Task: estimate the r²SCAN ΔSCF result for the metal atom (of those within 4 Å) whose 1s level changes most at interstitial H (charge +1) in non-crystalline In-Zn oxide of metal composition In:Zn = 5:1 (remark: not checked against measurements; a learned potential made the glass).
Answer: scatter (1σ) of the core-level In 3d binding-energy shift (over 5 sites where that is In) 0.07 eV

Task: estimate the r²SCAN + Landauer transport result for magnesium impurity at the Σ5 (210)[001] symmetric tilt boundary in fcc iridium (occupying Ir lattice sites, 6.05 solutes per nm²) (remark: this method missed its lab check on pure metals' clean boundaries; may not be converged).
Answer: specific resistance added to the clean boundary's 0.507 fΩ m², specific resistance 0.963 fΩ m², mean electron reflection probability 66.4 % and Landauer conductance per area 0.6893 ×10¹⁵ S/m²

Task: estimate the PBEsol ΔSCF on r²SCAN+rVV10 geometries result for a B atom (bonded to 3 H, and to 3 Rh of the surface) of intact adsorbed BH3 on adsorbate-free Rh(111) (θ = 1.01 nm⁻²) (remark: its lab check passed, but had no case like this).
Answer: core-level B 1s binding energy (from the Fermi level, calibrated to one measured line) 189.08 eV

Q: What does r²SCAN+rVV10 give for an O atom (in CH2O; bonded to C, and to Si of the surface; accepting an H bond from O) of reacted HCHO (turned into CH3O2 (with OH from the slab, on Si)) on (0001)-oriented crystalline SiO₂ (α-quartz) with 9.7 geminal surface hydroxyls per nm² (θ = 0.70 nm⁻²) (remark: other products may be lower)?
A: The bond length O-C is 1.44 Å, the bond length O-Si (to the surface) is 1.64 Å, the hydrogen-bond length from H to its acceptor (accepted from O) is 1.70 Å and the height above the adsorbate-free surface's top heavy atom is 0.2 Å.

Task: estimate the r2SCAN result for rhodium at an interstitial site in monoclinic hafnia (net charge +3 e) (remark: such values missed their lab check).
Answer: initial-state O 1s binding-energy shift from the perfect crystal (mean over 2 atoms 2.0 Å from the defect's centre, the lower in value of 2 sorts there) 1.46 eV, initial-state O 1s binding-energy shift from the perfect crystal (mean over 2 atoms 2.0 Å from the defect's centre, the higher in value of 2 sorts there) 1.64 eV, initial-state O 1s binding-energy shift from the perfect crystal (mean over 2 atoms 2.2 Å from the defect's centre) 1.30 eV, initial-state O 1s binding-energy shift from the perfect crystal (mean over 2 atoms 3.1 Å from the defect's centre) 0.47 eV, initial-state O 1s binding-energy shift from the perfect crystal (one atom 3.4 Å from the defect's centre) 0.47 eV and initial-state O 1s binding-energy shift from the perfect crystal (mean over 2 atoms 4.1 Å from the defect's centre) 0.86 eV

Q: What does r2SCAN give for an In atom (bonded to 6 O; 2.60 Å from the defect) at interstitial H (charge +1; as a hydroxyl; nearest metals In at 2.6 Å, Zn at 2.7 Å, In at 2.7 Å, Ga at 2.7 Å and In at 2.8 Å) in non-crystalline In–Ga–Zn oxide with [In]:[Ga]:[Zn] = 3:1:1 (remark: such values missed their lab check, which had only other elements; a learned potential made the glass)?
A: The quadrupole coupling C_Q of ¹¹⁵In is 231 MHz and the field-gradient asymmetry η is 0.35.

Task: estimate the ωB97X-D3(BJ) result for the RuF₅ + AlH₃ → RuHF₄ + AlH₂F TS (ligand exchange, gas phase) (quartet path).
Answer: Ru-F distance (breaking bond) 1.88 Å, Ru-F Mayer bond order (breaking bond) 0.63, Al-H distance (breaking bond) 1.59 Å, Al-H Mayer bond order (breaking bond) 0.95, Ru-H distance (forming bond) 3.72 Å and Ru-H Mayer bond order (forming bond) 0.00

Q: What does PBE0-D3(BJ)//ωB97X-D3(BJ) give for the gas-phase dissociation AlMe(iPr) → AlMe + iPr (remark: not checked against measurements)?
A: The bond dissociation energy at 0 K is 1.47 eV.

Task: estimate the r²SCAN-D4/SMD//B3LYP-D4 with 12 explicit outer waters result for the aqueous deprotonation C₇H₄NO₄⁻ → C₇H₃NO₄²⁻ + H⁺ (ligand, in any protonation state: dipicolinate) (remark: the method's mean absolute error on like measurements is 2.0 log units; a structure keeps a stray imaginary mode).
Answer: pKa at 25 °C 5.0

Q: What does PBEsol give for La- and F-doped o-HfO₂ (Pca2₁), La on 12.5% of cation sites and F on 6.25% of anion sites (stress-free, one Hf₂₈La₄O₆₀F₄ SQS, most favourable unconstrained ferroelectric reversal path identified in a cell of 32 f.u.) (remark: not checked against measurements)?
A: The switching barrier is 48.2 meV per formula unit.

Task: estimate the r²SCAN + a Boltzmann size-effect model result for Pd₂MgCa₂ (Immm, orthorhombic) ((110)-oriented single crystal, current direction [11̄1], completely diffuse boundary scattering at the surfaces) (remark: not checked against measurements; its bulk resistivity comes from a calculation that missed its lab check).
Answer: thin-film resistivity at 295 K (5 nm thick) 20.9 μΩ cm, thin-film resistivity at 295 K (10 nm thick) 14.7 μΩ cm and thin-film resistivity at 295 K (20 nm thick) 11.3 μΩ cm

Q: What does rev-vdW-DF2 give for an ordered monolayer of the phosphonic acid C4H11O3P (R-PO(OH)2 → RPO3H* + ½ H2, R = butyl) on bare Ta(110) substrate (3.72 × 10¹⁴ molecules/cm², 2 per cell) (remark: this kind of calculation missed its lab check; such tilts were far too large)?
A: The mean tilt of the tails from the surface normal is 59.5 degrees.

Task: estimate the CCSD(T)//ωB97X-D3(BJ) result for the ligand-exchange pathway from MoO₂F₂ + AlH(CH₃)₂ to MoH(O)₂F + Al(CH₃)₂F in the gas phase (remark: not checked against measurements; its basis overbinds saddles with such heavy atoms, so the barrier is probably too low).
Answer: transition-state enthalpy at 298 K (relative to the separated reactants, singlet path, step 2 of 2) -122.9 kJ/mol

Task: estimate the scalar-relativistic ωB97M-V result for the isolated neutral H–Ga diatomic system (lowest-lying state found, measured from the free-atom dissociation limit) (remark: not checked against measurements).
Answer: interaction energy (0.05 Å apart) 6095.4 eV, interaction energy (0.07 Å apart) 3831.3 eV, interaction energy (0.1 Å apart) 2254.3 eV, interaction energy (0.125 Å apart) 1580.9 eV, interaction energy (0.15 Å apart) 1160.1 eV and interaction energy (0.2 Å apart) 672.8 eV

Task: estimate the rev-vdW-DF2 result for CCCHO* → CHCC* + O* on Cu(111) (remark: not checked against measurements).
Answer: reaction energy (each species adsorbed separately) 0.74 eV

Task: estimate the HSE06 result for silicon at an interstitial site in α-germanium telluride.
Answer: distance from the Si atom to its nearest neighbour, Ge (charge +2) 2.48 Å, distance from the Si atom to its nearest neighbour, Te (charge -1) 2.44 Å and distance from the Si atom to its nearest neighbour, Te (charge -2) 2.44 Å

Q: What does ωB97X-D3(BJ) give for gaseous Ta(OEt) (name: ethoxotantalum)?
A: The Ta-O distance is 1.812 Å.

Q: What does r²SCAN+rVV10//rev-vdW-DF2 give for the reaction cyclo[C(CH2CH3)(O)CHCHCHCHCH]* → PhEt* + O* on Mo(110) (PhEt: ethylbenzene) (remark: the same calculation in rev-vdW-DF2 missed its lab check)?
A: The activation barrier from the adsorbed reactant is 0.12 eV.

Q: What does r²SCAN+rVV10 give for Sn-doped t-ZrO₂ (P42/nmc, 37.5% Sn on cation sites) (no applied stress, one SQS realization with cell contents Zr₂₀Sn₁₂O₆₄)?
A: The density is 6.446 g/cm³ and the effective polar phonon frequency is 184 cm-1.

Task: estimate the B2GP-PLYP-D3(BJ)//ωB97X-D3(BJ) result for the gas-phase dissociative ionization e⁻ + HfCl3(NH2) → HfCl3 + NH2⁺ + 2 e⁻ (remark: not checked against measurements).
Answer: thermochemical threshold energy at 0 K 15.74 eV

Task: estimate the PBEsol + Boltzmann transport with a constant mean free path result for CaCdGe (P-62m) (r2SCAN structure) (remark: not checked against measurements).
Answer: transverse orbital magnetoresistance Δρ/ρ (averaged over three axes, with field times mean free path at 100 T nm) 3.4 %, transverse orbital magnetoresistance Δρ/ρ (averaged over three axes, with field times mean free path at 1000 T nm) 120 %, longitudinal orbital magnetoresistance Δρ/ρ (averaged over three axes, with field times mean free path at 100 T nm) 0.98 % and longitudinal orbital magnetoresistance Δρ/ρ (averaged over three axes, with field times mean free path at 1000 T nm) 15 %

Task: estimate the r²SCAN+rVV10 result for 2-atom niobium cluster on the (110) surface of tungsten (most stable configuration found, no reaction with the surface) (remark: this method missed its lab check).
Answer: binding energy per atom against isolated adatoms (positive if bound) 0.20 eV, energy to detach one atom as an isolated adatom 0.39 eV, energy per atom relative to the bulk metal 0.24 eV and binding energy per atom against free atoms (positive if bound) 6.52 eV

Task: estimate the r2SCAN result for an O atom (bonded to 1 In, 1 Ga and 2 Zn at 1.89 to 2.17 Å) in a-InGaZnO₄ obtained at a quenching rate of 3 K ps⁻¹ (no defects, quench #5) (remark: such values missed their lab check; a learned potential made the glass).
Answer: quadrupole coupling C_Q of ¹⁷O -2.59 MHz and field-gradient asymmetry η 0.33

Task: estimate the r2SCAN result for O vacancy with added Cl near the amorphous HfO₂/amorphous In₂O₃ interface (1.0 Å into the a-HfO₂ from interface 1) (remark: one site in one model; a lower structure may be missing; not checked against measurements).
Answer: binding energy (positive if bound) relative to a free Cl atom (Fermi level at mid-gap of amorphous In2O3) 2.26 eV and binding energy (positive if bound) relative to a free Cl atom (Fermi level at the CBM of amorphous In2O3) 2.82 eV